tetragonal SrLaF₅ [#123]
functional: SevenNet-l3i5 (machine-learned potential)
atomic volume: 14.9 Å3/atom

trigonal Ba₂Ag₆In [#164]
functional: PET-MAD-S 1.6 (machine-learned potential)
C44: 20.19 GPa
maximum phonon frequency at Γ (simulation cell): 122.7 cm-1
VRH Poisson's ratio: 0.384
vL (polycrystal): 2.839 km/s
polycrystalline transverse sound velocity: 1.234 km/s
Debye characteristic temperature from elastic data: 142.0 K

Ba3Ni2O6 [I4/mmm], (101) surface, 7.6 Å film
functional: DFT-PBEsol
total magnetic moment per atom: 0.21 μ_B/atom

orthorhombic ordered Ni₃Sn₀.₅Ge₀.₅Se₄ [#44]
functional: DFT (r2SCAN)
density: 6.007 g cm⁻³
mean nearest-neighbour distance: 2.336 Å
lattice constant a: 7.613 Å
lattice parameter b: 7.796 Å
c: 10.95 Å
avg. distance from Ge to its 4 NNs: 2.475 Å

tetragonal ScPd₅In₂ [#139], neutral In antisite on the Sc site, 32-atom cell, from the pure elements
functional: DFT-PBEsol
energy of formation: 1.53 eV

orthorhombic Ca₂PtP [#38], (010) slab, 4.3 Å film
functional: hybrid DFT (HSE06)
calculated Eg: 0.00 eV

tetragonal TiNbGe [#139]
functional: DFT-PBEsol
density of states within about 0.2 eV of the Fermi energy: 0.536 states/eV per atom
Hill-averaged shear modulus GH: 41.27 GPa
Hill-averaged Young's modulus: 113.7 GPa
C11: 186.2 GPa
C12: 180.8 GPa
C13: 85.18 GPa

tetragonal HfMoSb [#139]
functional: OFR2
remark: doubtful: it includes the strain energy of another functional's geometry
ΔEf: -0.34 eV per atom

tetragonal Ag₂ZnGeTe₄ [#82], vanadium-on-Ge substitution, 1 in 4
functional: DFT (r2SCAN)
total spin magnetic moment of the cell: 1 Bohr magnetons
highest spin magnetic moment among all atomic sites: 1.718 Bohr magnetons

rhombohedral Mn₂Pd₄SnSb [#166], Cd-on-Sb substitution, 1 in 4
functional: PET-OMat-S (machine-learned potential)
substitution energy: 0.07 eV

cubic V₂WFe [#225], (110) slab, 8.3 Å film
functional: DFT-PBEsol
E_surf: 3.18 J m-2

tetragonal Hf₄CoAg [#123], Cd-on-Ag substitution, 1 in 4
functional: r²SCAN+rVV10
density of states within about 0.4 eV of the Fermi energy: 0.599 states/eV per atom
spin polarization P close to the Fermi level: -4.48 %
total spin magnetic moment of the cell: 3.787 Bohr magnetons
highest spin magnetic moment among all atomic sites: 1.382 Bohr magnetons